DFT results

compound & space group & method & result \\
\hline
CdC$_{12}$N$_2$H$_{10}$Br$_2$ & P$\bar{1}$, no. 2 & r2SCAN+rVV10 & mean Bader charge (N) -1.33 e; mean Bader charge (H) 0.08 e; mean Bader charge (Cd) 1.15 e; mean Bader charge (C) 0.16 e; mean Bader charge (Br) -0.63 e \\
CoNi$_2$Rh & I4/mmm, no. 139 & DFT-r2SCAN & absorption of a small sphere in water (400 to 700 nm) 10 μm²/μm³; absorption of a small sphere in water (700 to 1350 nm) 3.4 μm²/μm³ \\